Crystal, Space group, System, Functional, Remark, Result
cubic GaAs (gallium arsenide), "F-43m, #216", "(111) coherent twin boundary, ortho-twin, ε∥ = −2% (biaxial)", PBEsol on r2SCAN geometries, -, "electron potential energy discontinuity at the fault, positive if higher on the cation-face side -0.008 eV"
amorphous InGaZnO4 of low density (5.53 g/cm³), -, "In atom (bonded to 6 O at 2.11 to 2.40 Å), defect-free, quenched sample 4", r2SCAN meta-GGA, "such values missed their lab check, which had only other elements; a learned potential made the glass", ¹¹⁵In nuclear quadrupole coupling constant (C_Q) 219 MHz; quadrupole asymmetry parameter η 0.64
pristine (-111) facet of monoclinic-phase HfO2, -, "ordered monolayer of the sulfonic acid C10H5F17O3S (R-SO3H → RSO3* + H*, R = 1H,1H,2H,2H-perfluorodecyl, H* on a surface anion), molecules packed at 3.44 per nm², 3 to a cell", rev-vdW-DF2, not checked against measurements, "grafting energy per molecule from the vapour onto the ungrafted surface (favourable when negative) -3.40 eV; areal reaction energy ΔE/A (uncoated surface and gas as reference, ΔE < 0 favorable) -11.7 eV/nm²"
"In-Ga-Zn oxide (amorphous, 1:4:1 metal atomic ratio)", -, "Ga atom (neighbours O at 1.89, 1.93, 1.98 and 2.18 Å; nearest metal Ga at 2.68 Å; 5.16 Å from the defect) with the most spin in its sphere at an O vacancy holding one H (charge 0; as H on metal; the missing O was bonded to 2 Ga; nearest metals Ga at 1.8 Å, Ga at 2.5 Å, Zn at 2.7 Å, Ga at 2.8 Å and Zn at 3.0 Å)", LAK on r2SCAN geometries, a learned potential made the glass; this form is never the stable one in HSE06, local s spin magnetization inside the PAW sphere 0.143 electrons; p-orbital spin population in the atom's PAW sphere 0.097 electrons; spin-up minus spin-down d occupation in the atom's PAW sphere 0.003 electrons
the reaction MoOBr3* → MoBr3* + O* on Si-terminated tetragonal MoSi2(112), -, -, r2SCAN+rVV10//rev-vdW-DF2, the same calculation in rev-vdW-DF2 missed its lab check; the saddle has no imaginary mode on a rigid slab; the saddle is mainly another motion than the bond's breaking; further bonds break past the saddle, Ea from the adsorbed reactant 0.16 eV
"HfO2:Ca (Pca2₁, 3.12% cation-site substitution, 1.56% of O sites vacant for charge balance)", -, "+1% biaxially strained (111) film, disorder represented by a single Hf31CaO63 SQS, concerted polarization flip, polar and spacer layers exchanging roles", r2SCAN+rVV10, another path to the same state is lower, volume per cation at the transition state 35.26 Å³; theoretical band gap (at the transition state) 4.3 eV
amorphous Al2O3 surface at a coverage of 7.2 OH per nm², -, "C atom (bonded to 3 H and S) of intact adsorbed MeSH, adsorbed at a surface density of 0.90 × 10¹⁴ per cm²", HSE06 ΔSCF on r2SCAN+rVV10 geometries, "not checked against measurements; one small patch, and a learned potential made the glass; the surface is metastable, as it has a lower form", core-level C 1s binding-energy shift (relative to C bonded to 3 H and S in gaseous MeSH) -0.47 eV
diamond cubic silicon, "Fd-3m, #227", "C_i–F_i, charge -1, atom: Si with 1 F at 1.67 Å, 1 C at 1.76 Å and 2 Si at 2.31 to 2.32 Å, 1.7 Å from the defect", r2SCAN ΔSCF, such values missed their lab check; one k-point can split like atoms by about 0.3 eV; the frozen core may make Si's shifts 10 to 20% too large, "Si 2p core-electron binding energy shift (ΔCEBE) relative to the pristine lattice 0.27 eV; initial-state component of the silicon 2p XPS chemical shift, referenced to the defect-free host -0.12 eV; core-hole screening component of the silicon 2p XPS chemical shift vs. the defect-free crystal 0.39 eV"
homogeneous gas reaction in which TiBr4 and SiCl4 swap ligands to yield TiBr3Cl and SiBrCl3, -, -, ωB97X-D3(BJ), -, entropy of reaction at 298 K and 1 bar 26.3 J/(mol K); ΔZPE of reaction -0.3 kJ/mol
"silanol-terminated SiO2 (α-cristobalite, (101) face) with 4.9 single ≡Si–OH sites per nm²", -, "surface O atom (bonded to H and Si, and to Hf of the adsorbate; 0.1 Å above the adsorbate-free surface's top heavy atom) beside the adsorbed product of the step O-Hf(C5H5)(NMe2)2* + H → O-Hf(C5H5)(NMe2)* + HNMe2 (earlier: HfCp(NMe2)3 binds at O-H and loses NMe2 as HNMe2), adsorbed at a surface density of 0.61 × 10¹⁴ per cm²", r2SCAN+rVV10, the product may have lower forms, O–H bond length 0.97 Å; O–Si bond length 1.67 Å; r(O_surf–Hf_ads) 2.38 Å
Y_i in amorphous InGaZnO4, -, Fermi level at the middle of the band gap, r2SCAN+rVV10 on r2SCAN geometries, not checked against measurements; a learned potential made the glass, most stable charge state 3 e
perovskite (SrHfO3)_8 cell with Al occupying 1 and Ta occupying 1 of the Hf positions, -, "energetically most favorable arrangement found, stress-free cell (P-1)", r2SCAN+rVV10, not checked against measurements, average Al bond length 1.961 Å; min. Al bond length 1.932 Å; effective coordination number (ECN) of aluminum 5.9; greatest distance of any Al atom from its ideal site 0.00 Å; greatest distance of any O atom from its ideal site 0.50 Å
wurtzite gallium nitride, -, Hf_Ga center, r2SCAN with HSE06 band edges, a further charge may be stable; this method missed its lab check, highest stable charge q 1 e; lowest stable charge state 0.00 e
Sc-substituted m-phase ZrO2 (P21/c) with a Sc cation fraction of 12.5% and a compensating O-vacancy fraction of 3.12%, -, "σ = 0, single SQS configuration, Zr28Sc4O62", r2SCAN+rVV10, not checked against measurements, theoretical band gap (counting any defect levels) 3.8 eV
cubic RuAl (ruthenium aluminide), "Pm-3m, #221", "exchange of a host Ru atom with a neighboring Ru vacancy, hop length 2.98 Å, hop vector (1, 0, 0) in units of the lattice vectors a, b, c", RPBE, not checked against measurements, forward hop barrier 1.94 eV
tetragonal (P42/nmc) HfO2 with Ni on 3.12% of the cation sites and compensating vacancies on 1.56% of the O sites, -, "stress-free, one quasi-random Hf31NiO63 cell", r2SCAN meta-GGA, "not checked against measurements; the tetragonal cell is distorted, and is tetragonal only on average; the cell is held, and may deform if free", mean electronic dielectric constant 4.71
Mo(NH2)Cl3* dissociation to Mo(NH)Cl3* and H* on the Mo/N termination of β-Mo2N(001), -, -, optB88-vdW//rev-vdW-DF2, the same calculation in rev-vdW-DF2 missed its lab check, Ea from the adsorbed reactant 1.30 eV
gas-phase dissociation YCl2(OEt)⁺ → YCl(OEt)⁺ + Cl, -, -, ωB97M-V//ωB97X-D3(BJ), not checked against measurements, dissociation energy (T = 0 K) 1.72 eV
4H-SiC, P63mc, "interstitial C next to interstitial F, 4H polytype, charge -2, spin 1/2, about Cs symmetry, nucleus: Si with 5 C at 1.86 to 1.95 Å, 1.87 Å from the atom with the most spin", DD-PBE0 on HSE06 geometries, the isotropic part lacks core polarization, isotropic hyperfine interaction with the ²⁹Si nucleus 18.9 MHz; ²⁹Si anisotropic HFCC A_aniso (A∥ = A_iso + 2A_aniso) 0.15 MHz
cubic TaN (tantalum nitride), "Fm-3m, #225", "randomly distributed Ta vacancies, concentration 24% on the tantalum sublattice, 12.0 per 100 sites overall, frozen ions, orientationally averaged", r2SCAN + Kubo-Greenwood on PBEsol geometries, "not checked against measurements; the true value may be far higher, owing to localization; the perfect host distorts too; part may come from the host's own distortion", ρ_res 326 uOhm cm; concentration-normalised residual resistivity of the defects 27 μΩ cm per % of sites
gas-phase ion-pair formation e⁻ + HfCpH → HfCp⁺ + H⁻ + e⁻, -, -, CCSD(T)//ωB97X-D3(BJ), not checked against measurements; a ground state's spin is unsure; a structure keeps a stray imaginary mode, reaction threshold energy from thermochemistry at 0 K 8.38 eV
"In-Ga-Zn oxide (amorphous, 5:1:3 metal atomic ratio)", -, "In atom (bonded to 6 O at 2.03 to 2.50 Å), quenched structure 2, no defects", r2SCAN with semicore states, "such values missed their lab check, which had only other elements; a learned potential made the glass", ¹¹⁵In nuclear quadrupole coupling constant (C_Q) -357 MHz
isolated neutral Mg–Cl diatomic system, -, "unrestricted formalism, lowest electronic state obtained", scalar-relativistic r2SCAN, -, excess of α over β electrons at an interatomic distance of 0.9 Å 1; excess of α over β electrons at an interatomic distance of 1 Å 1; excess of α over β electrons at an interatomic distance of 1.1 Å 1; excess of α over β electrons at an interatomic distance of 1.2 Å 1; excess of α over β electrons at an interatomic distance of 1.3 Å 1; excess of α over β electrons at an interatomic distance of 1.4 Å 1
interstitial F in amorphous In-Ga-Zn oxide (In:Ga:Zn = 1:1:2), -, "at a site where it rests at charge -1 as a fluoride ion, with F bonded to Zn at 1.98 Å, Zn at 2.04 Å, In at 2.46 Å, Fermi level at the conduction band minimum, against ½F2", HSE06 (relaxed in HSE06), a learned potential made the glass; not checked against measurements; one site in one model, "E_form, charge state -1 -3.52 eV"